With HSE06 ΔSCF on r²SCAN+rVV10 geometries, we obtain for a C atom (in C4H10O2Sb; bonded to 2 H, O and C; one of 2 alike) of the adsorbed product of the step O-H* + Sb(OEt)3 → O-Sb(OEt)2* + EtOH on hydroxylated (0001) surface of α-Al2O3 with a bridging OH density of 15.3 nm⁻² (adsorbed at a surface density of 0.73 × 10¹⁴ per cm²) (remark: its lab check passed, but had no case like this; the product may have lower forms; less sure, as electrons probably drifted into a level that the hole pulls down) a C 1s core-level binding energy (CLBE, from the surface's pre-adsorption vacuum level, aligned to one measured peak) of 290.44 eV.
Calculations on the etch step (*N)2(*NH)Hf(NH2) + HF(g) → (*N)2(*NH)HfF + NH3(g) (HF replacing NH2; Hf in place of the reacting Si atom; the site also has a dative bond to *NH) on β-Si3N4(0001) with 6.0 NH2 and 6.0 NH per nm² (1.50 nm² cell) with r²SCAN+rVV10 (remark: this method missed its lab check on barriers; a higher saddle may lie on the way; the saddle covers only a later part of the step; the saddle may be that of another motion) yield an E_a from the start of the path of 0.27 eV, a saddle-point energy relative to the separated-reactant asymptote of -1.66 eV and an overall reaction barrier, taken as the greatest climb from any state to a later one on the energy profile including desorption of 0.55 eV.
With LAK ΔSCF on r²SCAN geometries, we obtain for a W atom (bonded to 1 O at 2.17 Å and 10 W at 2.71 to 3.22 Å; bonded to the added O; 2.2 Å into the electrode from the electrode's outer plane) at interstitial O (2.5 Å into the electrode from the electrode's outer plane) in a stack of W(110)/m-HfO2(010)/W(110) MIM stack (remark: atoms' shifts narrowly missed their lab check; one small model of the interface) a W 4f core-level shift (CLS) referenced to the same atom in the defect-free cell of 0.35 eV.
With r²SCAN with half a core hole, we obtain for an O atom (neighbours In at 2.13 Å (which has 5 O), In at 2.14 Å (5 O), In at 2.25 Å (6 O), In at 2.37 Å (6 O)) in amorphous In-Zn-O with In:Zn = 5:1 (quenched configuration 1, free of defects, after an energy-lowering rearrangement, broadening width 1 eV, measured ZnO peak used as the energy calibration standard) (remark: such values missed their lab check; a learned potential made the glass) a rising-edge energy at 0.25 Mb in the O K-edge absorption spectrum of 531.48 eV, a normalized first moment of the O K-edge XAS spectrum over 528–548 eV of 537.95 eV, an O K-edge XANES peak energy (peak 1 of 2) of 533.6 eV and an O K-edge NEXAFS peak energy (2nd peak out of 2) of 538.8 eV.